Calculated properties

## clean GaSb(110), reaction Si (adatom) + Ga (top layer) → Si (top layer) + Ga (adatom) (incorporation of an adatom), 1.58 nm² cell
r2SCAN+rVV10 results
Bader charge on the Si atom in the adatom position: 0.01 e
Bader charge of the Si atom in the top layer: -0.03 e

## Na-B co-doped wurtzite ZnO with 8.33% Na and 8.33% B on the cation sites, stress-free, one quasi-random Zn40Na4B4O48 cell
r2SCAN+rVV10 results
average Born effective charge of Zn perpendicular to the c axis: 2.05 e
mean Z*$_{zz}$ of Zn (z ∥ c): 2.11 e
average Born effective charge of Na perpendicular to the c axis: 1.01 e
mean Z*$_{zz}$ of Na (z ∥ c): 1.05 e
average Born effective charge of B perpendicular to the c axis: 2.17 e
mean Z*$_{zz}$ of B (z ∥ c): 2.60 e

## gaseous CF3COMe, name: 1,1,1-trifluoroacetone
binary-encounter-Bethe (BEB) theory on G0W0 levels//ωB97X-D3(BJ) results
remark: not checked against measurements
total EI cross section (12 eV): 0.0527 Å²
total EI cross section (15 eV): 0.296 Å²
total EI cross section (20 eV): 1.74 Å²
total EI cross section (30 eV): 5.04 Å²
total EI cross section (50 eV): 8.66 Å²
total EI cross section (70 eV): 10.1 Å²

## the reaction Ni(CH2CHCH2)(Cp)* → Ni(cyclo[CCHCHCHCH])(CH2CHCH2)* + H* on Al/Ni-terminated NiAl(110) precovered with 3.0 (Cp) per nm², 1.64 nm² cell
harmonic transition-state theory on optB88-vdW//rev-vdW-DF2 results
remark: the same calculation in rev-vdW-DF2 missed its lab check on clean surfaces' barriers; may be too fast, as any rise to the separated fragments isn't counted
log10 of the rate constant of the forward reaction in s⁻¹ at 200 °C: -5.2
log10 of the rate constant of the forward reaction in s⁻¹ at 300 °C: -2.2
log10 of the rate constant of the forward reaction in s⁻¹ at 400 °C: 0.0
base-10 logarithm of the reaction probability per incident gas molecule at 300 °C, if not blocked by the layer: -13.6

## F/Si(100) at a coverage of 13.5 atoms/nm² (starting from the clean p(2×2) buckled-dimer surface), one impact of a neutral 25 eV Xe atom, incident along the normal, on a line that passes 0.72 Å from F 1.0 Å above the top and 1.81 Å from Si 0.2 Å below the top, slab at 0 K, at the moment of the greatest force on the projectile
r2SCAN molecular dynamics results
remark: one trajectory, not a mean
force acting on the projectile: 13.7 eV/Å
separation between the projectile and its nearest F neighbour: 1.94 angstrom
signed depth of the projectile from the uppermost host atom (positive downward): -2.33 angstrom

## HfO2 [Pca21], C on O's site next to Ti on Hf's site, charge +1, spin 1/2, on the O site with 3 Hf at a mean 2.10 Å, about C1 symmetry, nucleus: Hf with 7 O at 2.04 to 2.42 Å, 3.23 Å from the atom with the most spin
DD-PBE0 on HSE06 geometries results
remark: this charge is never the stable one; the electron may be partly the host's own
Voronoi spin population of the atom: 0.007 electrons

## diffusion of the O vacancy along the (01-12) twin boundary in corundum Al2O3, charge 0
DD-PBE0 results
remark: the same calculation in r2SCAN missed its lab check; not relaxed in its magnetic state
barrier height for diffusive migration along [01$\bar{1}$$\bar{1}$]: 3.66 eV
lowest-direction migration energy relative to bulk: -1.27 eV
migration barrier in the easiest direction minus the bulk's, plus the segregation energy: -1.39 eV

## gaseous AlC11H29OSi2, the monomer of Al2(CH2SiMe3)4(OiPr)2 (CH2SiMe3 has SMILES C[Si](C)(C)[CH2-]), from the crystal with space group P-1, 2 formula units per primitive cell, hypothetical packing copied from the In analogue
rev-vdW-DF2 results
electric dipole moment: 1.25 D